| compound | space group | case | measured | method | remark | calculated lowest direct band-gap energy E_dir [eV] |
|---|---|---|---|---|---|---|
| Rb2SrCdAs2 | P-4m2 | - | - | MN15-L | - | 0.737 |
| monoclinic tungstia | P2₁/c | - | smallest direct gap = 3.5 eV (direct optical gap, photoelectrochemical) | HSE06 | doubtful: the cells may differ in a second way, such as a distortion that only some of them made, so their differences needn't come from the stated change | 2.855 |
| MgScIrPb | F-43m | - | - | r²SCAN | - | 0.418 |
| SnSi5 | I-4m2 | at 1.5 GPa | - | HSE06 | - | 0.922 |
| PbCa₃O₅ | P-43m | - | - | DD-RSH-CAM | - | 2.404 |
| Al3P2As | Imm2 | - | - | DD-r2SCANH | - | 2.498 |
| zincblende SiGe | - | 6 GPa | - | r²SCAN | - | 2.746 |
| Al₃InSb₂As₂ | Cm | - | - | rSCAN | - | 0.334 |